The (100) surface of Hf2PtGa2 (C2/m) (9.0 Å film) was studied in HSE06, where its WF equals 4.18 eV.
The (101) face of Pd2CuAl3 (P4/mmm) (8.6 Å thick film) was studied in GGA-PBEsol, where its WF equals 4.51 eV.
Within r²SCAN, the (010) surface of Y3CoTe (P21/m) (3.9 Å film) is found to have a WF of 2.70 eV.
The (001) surface of Sc6Ru5Sn (Immm) (13.5 Å film) was studied in HSEsol, where its WF equals 3.96 eV.
Within r²SCAN, a (11-20) slab of SrCu (roughly 8 Å in thickness, outermost Cu sites occupied by Ag) is found to have a WF of 2.99 eV.
The (010) surface of Ag3InSn2 (Cmcm) (4.3 Å film) was studied in HSE06, where its WF equals 4.15 eV.
Within r²SCAN, the (110) face of ScZrZn2 (Fm-3m) (9.3 Å thick film) is found to have a WF of 3.96 eV.
A (100) film of BaPt4Si4 (about 13 Å thick (on the ordered crystal's own axes)) was studied in HSE06, where its WF equals 4.18 eV.
Within HSE06, the (001) face of Mn2Pt6Ni (Fmmm) (17.4 Å thick film) (remark: not the ground state; doubtful) is found to have a WF of 4.96 eV.
Within MS-PBEl, the (100) surface of BaAg3In (I4mm) (10.0 Å film) is found to have a WF of 3.25 eV.
Within r²SCAN, the (110) face of LaSc5Zn4 (P4/mmm) (7.0 Å thick film) is found to have a WF of 3.56 eV.
A (0001) slab of MgAg3Zn3 (thickness ≈ 9 Å, indices referred to the ordered cell) was studied in GGA-PBEsol, where its WF equals 4.53 eV.
The (11-20) face of Zr4C3P (R-3m) (5.1 Å thick film) was studied in vdW-DF-cx, where its WF equals 3.30 eV.
The (110) face of Ga (Cmcm) (15.7 Å thick film) was studied in LDA, where its WF equals 4.24 eV. When Ga (Cmce) is measured, the work function is 4.12 eV (photoelectric).
A (110) slab of Ti3Fe2Pd (thickness ≈ 8 Å, indices referred to the ordered cell, Mn substituted for the outermost Fe) was studied in HSE06, where its WF equals 4.53 eV.
The (001) face of Ni8ZnSi2 (Immm) (5.3 Å thick film) was studied in r²SCAN, where its WF equals 4.86 eV.
The (110) face of IrRh3 (Pmmm) (6.6 Å thick film) was studied in LDA, where its WF equals 5.42 eV.
Within r²SCAN, a (10-10) slab of Ti3Ni3GeSi2 (thickness ≈ 10 Å, indices referred to the ordered cell, Pb substituted for the outermost Si) is found to have a WF of 3.87 eV.
Within mBEEF, the (101) surface of Sc3Co2Zn (P4/mmm) (8.9 Å film) is found to have a WF of 3.49 eV.
Within r²SCAN, a (10-10) slab of HfZr2C3 (approx. thickness: 11 Å, orientation: {211} (parent cubic basis), substitution: B for outermost C) is found to have a WF of 3.83 eV.
Within vdW-DF3-opt1, the (101) face of VWSn (I4/mmm) (12.5 Å thick film) is found to have a WF of 4.16 eV.
Within N12, the (110) face of Ti2Nb2CN3 (P4mm) (8.7 Å thick film) is found to have a WF of 2.91 eV.
The (110) face of W5Mo (C2/m) (6.0 Å thick film) was studied in r²SCAN, where its WF equals 4.15 eV.
Within HSE12, the (110) face of CaInAs (P4/nmm) (11.7 Å thick film) is found to have a WF of 4.35 eV.